Q: What does PBEsol ΔSCF on r2SCAN geometries give for V_N–Ca_Ga in wurtzite gallium mononitride (space group P63mc) (charge +2, atom: N with 3 Ga at 1.90 Å and 1 Ca at 2.22 Å, 2.2 Å from the defect) (remark: such values missed their lab check)?
A: The binding-energy shift of the N 1s photoemission peak from its position in the defect-free material is -0.21 eV.

Q: What does r2SCAN ΔSCF on r2SCAN+rVV10 geometries give for an N atom (bonded to 2 C and Ta; N-C 1.45 Å, N-Ta 2.04 Å) of intact adsorbed Ta(NMe2)5 on surface-fluorinated (-111)-oriented monoclinic HfO2 (fluorine areal density 18.3 nm⁻²) (coverage = 0.76/nm2) (remark: not checked against measurements; the surface is metastable, as it has a lower form; a bond of the surface opens)?
A: The N 1s BE shift, ref. N bonded to 2 C and Ta in gaseous Ta(NMe2)5, averaged over 5 such atoms is 2.97 eV, the initial-state part of the N 1s shift relative to N bonded to 2 C and Ta in gaseous Ta(NMe2)5, a mean over 5 such atoms is 3.73 eV and the final-state effect in the N 1s core-level binding energy shift with respect to N coordinated to 2 C and Ta in gas-phase PDMAT, averaged over 5 such atoms is -0.76 eV.